Calculated properties

When Sn5F12 (P21/c) is calculated with r2SCAN meta-GGA, the K is 10.9 GPa.